Computed values

VH4O2ICl (space group Cm) was studied in MS-B86bl (remark: not the ground state; doubtful: it relaxed to a cell whose proportions differ from the given one's by over 8%), where its harmonic mean of the directional hole effective masses equals 4.777 m₀, its maximum atom-resolved spin moment equals 2.681 μB and its VH4O2Cl2–VH4O2I2 mixing energy (C2/m endmembers as reference) equals 17.51 meV atom⁻¹.
Within PBEsol, the (001) surface of K2OsBr6 (space group C2/m) (5.9 Å film) is found to have a specific surface energy of 0.07 J/m^2.
A neutral vacant carbon site (VC) (site 1 of 2) in Ti2CN (space group P-1) (24-atom cell, from the pure elements) was studied in r²SCAN, where its ΔE_f equals 1.33 eV.
Within HSE06, the (001) facet of VCr3 (space group Cmcm) (8.1 Å film) is found to have a vacuum work function of 4.93 eV.
Within r²SCAN, iridium-site rhodium (RhIr) in Cs3IrO4 (space group I4/mmm) (1 in 4) is found to have a total magnetization of the cell of 8 μB and a maximum atom-resolved spin moment of 0.934 μB.
Neutral interstitial hydrogen (H_i) in Ag2PO4 (space group I4/mmm) (28-atom cell) was studied in r²SCAN, where its DOS near E_F (about ±0.4 eV) equals 0.337 states/eV per atom.
A neutral vacant sulfur site (VS) (site 2 of 3) in Cd7S5Se2 (space group I-4m2) (28-atom cell, from the pure elements) was studied in HSE06, where its ΔE_f equals 2.98 eV.
The (11-20) facet of NaAcPo2 (space group R-3m) (9.6 Å film) was studied in PBEsol, where its E_vac − E_VBM equals 4.37 eV.
MgCd4Se2Te3 (space group Cm) was studied in r²SCAN, where its average volume per atom equals 32.2 Å3/atom.
Within r²SCAN, the (100) facet of ordered Ta0.5Nb2.5W (space group I4/mmm) (9.1 Å film) is found to have a vacuum work function of 4.59 eV.
Oxygen-site phosphorus (PO) (site 1 of 2) in molybdenum dioxide (space group R3m) (1 in 24) was studied in mBJ, where its computed largest energy gap near the Fermi level equals 0.612 eV and its computed energy separation between the highest filled and lowest empty states equals 0.000 eV.
Rb2SnBrCl5 (space group I4mm) was studied in HSE06, where its Rb2SnBr6–Rb2SnCl6 mixing energy (Fm-3m endmembers as reference) equals 2.639 meV atom⁻¹.